GeIn2MgO6 (P-6m2), under 8 GPa pressure; LAK; calculated band-gap energy 0.78 eV
MgCdHF3 (Cmcm), at 9 GPa; PBE; calculated band-gap energy 4.74 eV